rev-vdW-DF2 run on Ba₂Mn₂FeCoP₄ (C222) (remark: doubtful: it includes the strain energy of another functional's geometry) finished: energy of mixing ΔE_mix (reference states: BaMnCoP₂ and BaMnFeP₂, both in space group I4̄m2) = -39.20 meV per atom